Calculated properties

With rev-vdW-DF2 with HSE06 band edges, we obtain for Si on the O site (Si_O) in B4 zinc monoxide (chemical potentials referenced to the elemental phases) (remark: an unsure finite-size correction; not checked against measurements) a formation energy ΔE_f with the Fermi level at the center of the bandgap of 2.85 eV and a most stable charge state with the Fermi level at midgap of 4 e.

With rev-vdW-DF2 with HSE06 band edges, we obtain for a Li interstitial defect (Liᵢ) in cubic ordered Mg₀.₇₅Cd₀.₂₅Te (space group P4̄3m) (ordered compound, μ_i set to the pure elements) (remark: a lower state may be missing; not checked against measurements) a formation energy ΔE_f with the Fermi level at the center of the bandgap of -0.95 eV and a most stable charge state with the Fermi level at midgap of 1 e.